Sc₇Ru₂Se₂ (No. 44) / r2SCAN / saturation magnetic polarisation J_s: 0.026 T / spin polarization P at the Fermi energy: -26 %
MgVIr2 (P4/mmm) / r2SCAN / MFA critical temperature T_c: 290 K / Curie-Weiss temperature θ_CW: 289 K
CsAgP₂O₆ (No. 14) / r2SCAN / Cs 5p orbital occupancy per atom: 6.0 / centre of gravity of the occupied Cs 5p states with respect to the top of the valence band: -6.80 eV / Ag 4d orbital occupancy per atom: 9.9 / centre of gravity of the occupied Ag 4d states with respect to the top of the valence band: -1.07 eV / P 3p orbital occupancy per atom: 1.1 / centre of gravity of the occupied P 3p states with respect to the top of the valence band: -6.57 eV
Ca₂Pd₂As (No. 71) / r2SCAN / shortest Pd–As bond length: 2.61 Å / shortest Ca–Pd bond length: 2.96 Å
ScTaPt2 (Amm2) / r2SCAN / unscreened Drude plasma frequency ħω_p: 3.60 eV / minimum unscreened plasma energy over polarizations: 2.57 eV / ħω of the lowest plasmon: 13.46 eV / solar absorptance α_s (opaque): 44 % / luminous transmittance T_lum for a 10 nm thin film: 23 % / bandwidth of hyperbolic dispersion: 0.00 eV
Ra₂CuCl₆ (No. 14) / HSE06 / theoretical minimum direct energy gap: 3.02 eV / theoretical band-gap energy (incl. SOC): 2.90 eV
Bi3O2(PO4)2 (P-1) / r2SCAN shifted to the HSE06 gap / zero-frequency electronic refractive index: 2.52 / optical permittivity ε_opt: 6.36 / n(589 nm): 2.02 / long-wavelength Δn: 0.398 / Δn(589 nm): 0.686 / absorption threshold for vertical transitions at α = 1 μm⁻¹: 1.08 eV
Nb₂Ni₂In (No. 127) / r2SCAN / absorption cross section per unit volume of a small sphere in water from 400 to 700 nm: 11 μm²/μm³ / absorption cross section per unit volume of a small sphere in water from 700 to 1350 nm: 3.8 μm²/μm³